Computed values

According to HSE06@PBE, HfSnSiGeO8 (Imm2) has a calculated direct gap E_g,dir of 3.800 eV.

According to CHGNet 0.3.0 (machine-learned potential), SrBaHf2O6 (P4/mmm) (+1.6% biaxial strain in the (110) plane) has a lowest ω_opt(Γ) (< 0 if imaginary) of 18.29 1/cm.

According to DFT (PBEsol), Ca3SiS (P3m1) has an electron effective mass m* of 0.43 mₑ.

At the SevenNet-l3i5 (machine-learned potential) level, Sr2AlBiO6 (P4/mmm) shows a K_0 of 125 GPa.

According to r²SCAN+D3(BJ), HfZr2TaSe8 (C2/m) has a formation energy of -1.4 eV/atom.

According to PET-MAD-S 1.6 (machine-learned potential), CoPd3GeSi3 (Pm) (+1% biaxial strain in the (001) plane) has an atomic volume of 14 Å3/atom.

At the HSE06@PBE level, zinc telluride (ZnTe) shows a calculated energy band gap of 1.9 eV. Experiment gives it a band gap of 2.26 eV (298 K).

At the r2SCAN meta-GGA level, Mg3Sb2 (P-3m1) (+0.5% biaxial strain in the (11-20) plane) (remark: without LO-TO splitting) shows a highest Γ-point phonon frequency of 250 1/cm.

According to rigid-ion Morse (force field), MgZnO2 (R3m) (+0.5% biaxial strain in the (0001) plane) (remark: without LO-TO splitting) has a highest Γ-point phonon frequency of 643 1/cm.

At the DFT (PBE) level, SiNi3 (Pm-3m) (on the lattice of PtNi3) (remark: doubtful) shows a density of states N(E) averaged over approximately E_F ± 0.2 eV of 0.526 states/eV per atom.

According to DFT-LDA, an ultrathin sheet of WNbTe4 (+4% biaxial strain in its plane) has a density of states N(E) averaged over approximately E_F ± 0.2 eV of 0.681 states/eV per atom.

At the r2SCAN meta-GGA level, VTiSi2 (Cmmm) shows an atomic volume of 14 Å3/atom.